First-principles data

According to DFT (r2SCAN), tetragonal cesium rubidium iodide (CsRbI2) (No. 123) has an electron effective mass of 0.30 electron masses. At the DFT (PBEsol) level, monoclinic Al2SSe2 (No. 12) (remark: doubtful) shows an electron effective mass of 0.39 electron masses.